Simulation summary

ordered Ba₁.₅Ca₀.₅WO₃F₄ (P1, No. 1) | DFT-r2SCAN (remark: doubtful: it includes the strain energy of another functional's geometry) | energy relative to the composition-weighted average of Ba₂WO₃F₄ and Ca₂WO₃F₄ in their Cc forms: 4.694 meV per atom